{"formula": "4H-SiC", "case": "initial symmetry P63mc, configuration 1", "xc": "HSE06@PBE", "calculated E_gap [eV]": 3.2, "measured": "band gap = 3.26 eV (4H, indirect)"}
{"formula": "vacancy-ordered double perovskite Cs₂SnCl₆", "case": "(001)-plane biaxial strain: -1%", "xc": "HSE06@PBE", "calculated E_gap [eV]": 3.9, "measured": "unstrained Cs2SnCl6 (vacancy-ordered double perovskite, Fm-3m): band gap = 3.9 eV"}
{"formula": "ordered Ge₀.₅Sn₀.₅O₂", "sg": "Cmmm, No. 65", "xc": "GGA-PBE", "calculated E_gap [eV]": 0.7}
{"formula": "Pb₂ZrSnO₆ (lead zirconium tin oxide)", "sg": "P4/mmm, No. 123", "case": "at the lattice parameters of Pb₂TiSnO₆", "xc": "GGA-PBE", "calculated E_gap [eV]": 2.5}
{"formula": "ordered Sc₀.₂₅In₀.₂₅Al₀.₅N", "sg": "I-4, No. 82", "case": "uniaxially strained by -1.2% along [001]", "xc": "HSE", "calculated E_gap [eV]": 3.8}
{"formula": "MgZnO2", "sg": "R3m", "case": "-1.2% uniaxial strain along [11-20]", "xc": "HSE06@PBE", "calculated E_gap [eV]": 3.3, "measured": "Mg0.5Zn0.5O (alloy): band gap = 4.5 eV (film, metastable solid solution)"}
{"formula": "SrPbTi₂O₆ (strontium lead titanium oxide)", "sg": "P4/mmm, No. 123", "xc": "RPBE", "calculated E_gap [eV]": 1.8, "measured": "Pb0.5Sr0.5TiO3 (alloy): optical gap = 3.55 eV (film)"}
{"formula": "ordered Cd₀.₂₅Zn₀.₇₅S₀.₅Te₀.₅", "sg": "P-4m2, No. 115", "xc": "HSE06@PBE", "calculated E_gap [eV]": 1.6}
{"formula": "Sb₂S₃", "case": "two-dimensional (2D) nanosheet, uniaxial strain of +2% in the sheet plane, transverse to the shortest primitive vector", "xc": "HSE", "calculated E_gap [eV]": 1.8}
{"formula": "HgZnS2", "sg": "R3m", "case": "-2.4% biaxial strain in the (11-20) plane", "xc": "HSEsol", "calculated E_gap [eV]": 1.4}
{"formula": "willemite-II Si₃N₄", "xc": "HSE", "calculated E_gap [eV]": 5.4, "measured": "Si3N4 (amorphous): band gap = 5.0 eV (298 K)"}
{"formula": "Ag3Zn3CdSn", "sg": "Pmm2", "case": "-1.6% biaxial strain in the (100) plane", "xc": "r²SCAN", "calculated E_gap [eV]": 0.0}
{"formula": "Ba₂SnTiO₆ (barium tin titanium oxide)", "sg": "P4/mmm, No. 123", "xc": "GGA-PBEsol", "calculated E_gap [eV]": 1.8}
{"formula": "GeS", "sg": "R3m, No. 160", "xc": "GW (G₀W₀@PBE)", "remark": "doubtful: the gap is so narrow that the bands may be crossed or inverted", "calculated E_gap [eV]": 0.1, "measured": "GeS (Pnma): band gap = 1.8 eV (300 K)"}
{"formula": "As", "sg": "C2/m", "xc": "PBE+D3(BJ)", "calculated E_gap [eV]": 0.0, "measured": "As (grey amorphous): band gap = 1.2 eV (300 K)"}
{"formula": "Rh₆PbGe (rhodium lead germanide)", "sg": "P-6m2, No. 187", "case": "(0001)-plane biaxial strain: +2.4%", "xc": "GGA-PBEsol", "calculated E_gap [eV]": 0.0}
{"formula": "ZrSiC₂", "sg": "R3m, No. 160", "case": "at the lattice parameters of TiSiC₂", "xc": "r²SCAN", "calculated E_gap [eV]": 1.2}
{"formula": "ordered SrHf₀.₅Zr₀.₅O₃", "sg": "P2₁/c, No. 14", "case": "biaxially strained by +2.4% in the (001) plane, cell otherwise fixed", "xc": "r²SCAN", "calculated E_gap [eV]": 4.2}
{"formula": "Na2Te", "sg": "P63/mmc", "xc": "r²SCAN+rVV10", "calculated E_gap [eV]": 1.7}
{"formula": "4H-ZnS", "case": "biaxially strained by +1.5% in the (0001) plane, cell otherwise fixed", "xc": "HSE06@PBE", "calculated E_gap [eV]": 3.4, "measured": "unstrained ZnS (4H, P63mc): band gap = 3.85 eV"}
{"formula": "LaYO3", "sg": "R-3c", "case": "at 2 GPa", "xc": "LDA", "calculated E_gap [eV]": 4.3}
{"formula": "GeGaSbSe₄", "sg": "I-4m2, No. 119", "xc": "LDA", "calculated E_gap [eV]": 0.0}
{"formula": "Ni3Cu3Sn2", "sg": "Pm", "case": "+3% shear strain between [010] and [001]", "xc": "GGA-PBEsol", "calculated E_gap [eV]": 0.0}
{"formula": "InGa₅P₆ (indium gallium phosphide)", "sg": "Cm, No. 8", "case": "biaxially strained by +3% in the (001) plane, cell otherwise fixed", "xc": "PBE0@PBE", "calculated E_gap [eV]": 2.1}
{"formula": "wurtzite ZnSe", "xc": "HSE06@PBE", "calculated E_gap [eV]": 2.4, "measured": "band gap = 2.8 eV (wurtzite, 0 K, direct)"}
{"formula": "cubic ScN", "xc": "HSEsol", "calculated E_gap [eV]": 0.8, "measured": "band gap = 0.9 eV"}
{"formula": "rock-salt TiN", "sg": "Fm-3m", "case": "-1.5% uniaxial strain along [001]", "xc": "GGA-PBEsol", "calculated E_gap [eV]": 0.0, "measured": "unstrained TiN (rock-salt (B1), Fm-3m): band gap = 0 eV (a metal, no gap)"}
{"formula": "BaSr2Sn3O9", "sg": "P4/mmm", "case": "+1.6% uniaxial strain along [110]", "xc": "mBJ", "calculated E_gap [eV]": 2.4}
{"formula": "MgY₂C₂ (magnesium yttrium carbide)", "sg": "P-6m2, No. 187", "case": "at the lattice parameters of MgSc₂C₂", "xc": "SCAN", "calculated E_gap [eV]": 0.2}
{"formula": "wurtzite ZnO", "xc": "GW (G₀W₀@PBE)", "calculated E_gap [eV]": 2.0, "measured": "band gap = 3.3 eV (hexagonal)"}
{"formula": "Sr₂HfSnO₆ (strontium hafnium tin oxide)", "sg": "I4/m, No. 87", "case": "uniaxially strained by +2% along [110]", "xc": "HSE06@PBE", "calculated E_gap [eV]": 6.2}
{"formula": "Ag5AuSn2", "sg": "Amm2", "xc": "PW91", "calculated E_gap [eV]": 0.0}